Ba2CuBi (Fm-3m, No. 225) (temperature: 300, bands: hse06, carriers: electrons, doping: 19) was studied in AMSET without the carriers' screening of phonons (r²SCAN's bands fitted to HSE06's, with spin-orbit coupling), where its n-type carrier mobility at 300 K computed with AMSET equals 459 cm²/(V s), its AMSET electron mobility along the second-best axis at 300 K equals 459 cm²/(V s), its polar optical phonon (POP) fraction of intrinsic electron scattering at 300 K equals 95 %, its intrinsic electron–polar-phonon scattering rate at 300 K equals 21.2 per ps, its electron mobility at n = 10¹⁹ cm⁻³ and 300 K (AMSET) equals 373 cm²/(V s) and its electron conductivity σ_n at 300 K (10¹⁹ electrons/cm³, AMSET) equals 598 S/cm.
Hg2CdZnSe4 (P-42m, No. 111) was studied in HSE06 hybrid DFT, where its computed electronic band gap equals 0.79 eV.